crystal; symmetry; system; method; remark; surface energy γ [J/m^2]
Al2CsCuTe4; Ima2, no. 46; (001) facet; r2SCAN+rVV10; -; 0.30
ArXe35; P-6m2, no. 187; (11-23) facet; r2SCAN+rVV10; -; 0.07
pyrochlore O7Pt2Y2; -; (110) facet; DFT-r2SCAN; -; 2.32
Au3Ca4Ni; Cm, no. 8; (110) facet, no spin; DFT-r2SCAN; -; 0.68
AgCu2Te4V; P-42m, no. 111; (100) facet; r2SCAN+rVV10; -; 0.53
Ge2Ni; Fm-3m, no. 225; (111) facet, no spin; DFT-r2SCAN; -; 0.80
La2Pt5B2; P4/mmm; (116) surface; DFT (LDA); -; 1.19
Bi2CdSn; I-42d, no. 122; (213) facet; r2SCAN+rVV10; -; 0.46
CoAl6; Cmcm; (110) surface, no spin; DFT-r2SCAN; -; 1.08
GaO4Ta; Pbcn, no. 60; (111) facet; DFT-r2SCAN; -; 1.26
Al2CNb2; P-3m1, no. 164; (01-13) facet; DFT-r2SCAN; -; 1.41
AsLiSr; P-6m2, no. 187; (20-21) facet; r2SCAN+rVV10; may be polar; 0.83
AgNb3O28ReY11; P1, no. 1; (010) facet; DFT-r2SCAN; -; 1.01
O4SeTe; Pmc21, no. 26; (210) facet; DFT-r2SCAN; -; 0.39
Eu2Pd6Si; R-3m; (10-17) surface; DFT-r2SCAN; -; 1.37
B5Ir2NbTi; P-3m1, no. 164; (01-14) facet; DFT-r2SCAN; -; 2.43
MgSe2Sn; Pnma, no. 62; (001) facet; r2SCAN+rVV10; -; 0.29
Ru15SbTi16; Fm-3m, no. 225; (331) facet; DFT-PBEsol; -; 2.70
F27H24Mg8N6RuTl3; P1, no. 1; (001) facet; DFT-r2SCAN; perhaps lowered by a distortion; 0.71
Ag23Br8ClS8; Pm, no. 6; (100) facet; DFT-r2SCAN; perhaps lowered by a distortion; 0.20
HgCd3Te8; R-3; (2-1-13) surface; r2SCAN+rVV10; perhaps lowered by a distortion; 0.38
AcAs2Cu; I4/mmm, no. 139; (112) facet; r2SCAN+rVV10; -; 1.06
BaGaO3ScSnSr; P4/nmm, no. 129; (100) facet; DFT-r2SCAN; -; 0.66
SV; P63/mmc, no. 194; (10-10) facet; DFT-r2SCAN; -; 1.22
BaH6KLu; P-6m2, no. 187; (10-11) facet; r2SCAN+rVV10; may be polar; 0.85
YAl3C3; Pbca; (011) surface; DFT-r2SCAN; perhaps lowered by a distortion; 2.09
Cu2Ti3Ta2O13; C2/c; (401) surface; r2SCAN+U; -; 1.25
AlNiPt2; P4/mmm, no. 123; (212) facet; DFT-r2SCAN; -; 1.99
Ba4Ir4KO24Sr3Ta4; P-43m, no. 215; (100) facet; DFT-r2SCAN; -; 1.35
Ba3ScSb3; Cmce; (001) surface; r2SCAN+rVV10; -; 0.42
Cd4Nb2O9; P-3c1, no. 165; (10-14) facet; DFT-r2SCAN; -; 0.91
CaHf2MgN4; P2/c, no. 13; (121) facet; DFT-r2SCAN; -; 1.08